DFT results

DFT-HSE06 gives tetragonal CaTiO3 (I4/mcm) a calculated min. direct gap of 3.87 eV. When CaTiO3 (orthorhombic perovskite, Pnma) is measured, the smallest direct gap is 3.5 eV (Gamma-Gamma, approximate).
HSE06+D3 predicts that MnIn2F6 (Imma) has a calculated min. direct gap of 3.59 eV, a calculated band-gap energy (incl. SOC) of 3.54 eV, a density ρ of 4.06 g/cm3 and a signed distance to the hull of all other phases (positive above) of 39 meV per atom.
DFT-HSE06 gives monticellite (CaMgSiO4) (Pnma) a calculated min. direct gap of 6.52 eV, a density ρ of 3.05 g/cm3 and a signed distance to the hull of all other phases (positive above) of -17 meV per atom. When it is measured, the density is 3.046 g/cm³ (monticellite, 298 K).
DFT-HSE06 predicts that Al2SiSe (I-42d) has a calculated min. direct gap of 1.98 eV.
DFT-HSE06 gives Y2ScN3 (Immm) a calculated min. direct gap of 1.53 eV, a density ρ of 5.43 g/cm3 and a signed distance to the hull of all other phases (positive above) of 59 meV per atom.
DFT-HSE06 predicts that monoclinic AlNbO4 (C2/m) has a calculated min. direct gap of 5.37 eV.
r²SCANh predicts that CaNb6O16 (Amm2) has a calculated min. direct gap of 3.76 eV, a calculated band-gap energy (incl. SOC) of 3.13 eV, a density ρ of 4.90 g/cm3 and a signed distance to the hull of all other phases (positive above) of 23 meV per atom.
DFT-HSE06 predicts that Ca2La2MgTi3O12 (P1) has a calculated min. direct gap of 3.83 eV.